First-principles data

formula, method, remark, "E_ads relative to the isolated atom, incorporated or surface-restructured configuration [eV]"
"isolated Ru atom on Mo(110) with a (2×1) O superstructure (1/2 ML, triply coordinated hollow sites)", r²SCAN+rVV10, "this method missed its lab check on metal adatoms; one such structure, met by chance", -5.073